Q: What does transition-state theory on r²SCAN+rVV10 give for the reaction N-H* + ZrCl4 → N-ZrCl3* + HCl (first ligand exchange) on (101) surface of α-cristobalite SiO2 at a coverage of 4.9 NH2 nm⁻² (A_cell = 1.63 nm²) (remark: this method missed its lab check on barriers; the products lie above the transition state; the surface is metastable, as it has a lower form)?
A: The log10 surface reaction rate constant (s⁻¹, from the adsorbed state, 100 °C) is -1.0, the log10 surface reaction rate constant (s⁻¹, from the adsorbed state, 200 °C) is 1.7, the log10 surface reaction rate constant (s⁻¹, from the adsorbed state, 300 °C) is 3.5 and the log10 surface reaction rate constant (s⁻¹, from the adsorbed state, 400 °C) is 4.8.

Q: What does transition-state theory on rev-vdW-DF2//r²SCAN+rVV10 give for the reaction Si2H6(g) → Si2H5* + H* (dissociative adsorption) at two bonded surface atoms (bare Si and bare Si) on otherwise H-covered Si(110) (1.25 nm² cell) (remark: r2SCAN+rVV10 missed its lab check on barriers)?
A: The log10 k_ads→TS (k in s⁻¹) at 800 °C is 10.6 and the log10 k_ads→TS (k in s⁻¹) at 1000 °C is 10.8.

Task: estimate the transition-state theory on HSE06-D3(BJ)//r²SCAN+rVV10 result for the reaction SiCl2* → SiCl* + Cl* (decomposition of an adsorbed fragment; the group's Cl moves to a surface Ge atom that is two bonds from its site) bridging the two atoms of one dimer (Ge and Ge) on otherwise adsorbate-free Si(001)-(2×1) capped by one monolayer of Ge (in-plane supercell area 2.36 nm²) (remark: r2SCAN+rVV10 missed its lab check on barriers).
Answer: log k (base 10, s⁻¹), 400 °C 5.6, log k (base 10, s⁻¹), 600 °C 7.2, log k (base 10, s⁻¹), 800 °C 8.2 and log k (base 10, s⁻¹), 1000 °C 8.9